Calculated properties

- NaLiNb2Te4 (C2/m), (11-4) surface: r²SCAN+rVV10 ionization potential 4.24 eV
- lithium calcium titanium oxide Li2CaTiO4 (I-42m): r²SCAN+U magnetization M 0.00 μB/atom
- Ta2Co2GeSi (P21/m): r²SCAN E_form -0.52 eV/atom
- Ge3Si5 (P-3m1), (10-10) slab: r²SCAN+rVV10 work function 4.77 eV